Computed values

compound; symmetry; functional; remark; energy of mixing from Co8Pt and Fe8Pt in the I4/mmm structure [meV/atom]
Fe3Co5Pt; Imm2; PET-OMat-S (machine-learned potential); doubtful: the cell and its end members may not have kept one structure; 8.262